Calculated properties

Pb10O4(BO3)3I3 [Cc]; r²SCAN+SOC; valence-band spin splitting 15 meV; conduction band spin-splitting energy 9 meV; conduction band spin splitting parameter α_c 0.20 eV Å
Rb4DyU3S8 [R-3m]; r²SCAN+rVV10; V/N 28 Å3/atom